{"formula": "BeAl2SiN4", "sg": "I-4, no. 82", "xc": "HSE06+D3", "theoretical electronic band gap [eV]": 4.69}
{"formula": "β-YPS", "sg": "C2/m, no. 12", "xc": "DD-r2SCANH with spin-orbit coupling", "theoretical electronic band gap [eV]": 8.32}
{"formula": "La3Mg7In4", "sg": "Immm, no. 71", "xc": "r²SCAN", "shear modulus of elasticity [GPa]": 27, "Young's modulus (Y) [GPa]": 67}
{"formula": "Hf4PdAg", "sg": "P4/mmm, no. 123", "xc": "GGA-PBEsol", "net magnetization [μB per atom]": 0.00}